Simulation summary

| Compound | Method | Result |
|---|---|---|
| Rh(100) with one top-layer Rh atom replaced by Nb | rev-vdW-DF2 | height of Nb above the clean surface's top atoms 0.06 Å; displacement of Nb from the lattice site 0.06 Å; distance from Nb to the nearest Rh 2.65 Å; Bader charge of Nb 1.21 e; largest displacement of a host atom 0.04 Å |
| Nb in place of one W atom 1.2 Å below the Si-terminated tetragonal WSi2(112) surface | rev-vdW-DF2 | height of Nb above the clean surface's top atoms -1.09 Å; displacement of Nb from the lattice site 0.12 Å; distance from Nb to the nearest Si 2.57 Å; distance from Nb to the nearest W 3.25 Å; Bader charge of Nb 0.76 e; largest displacement of a host atom 0.19 Å |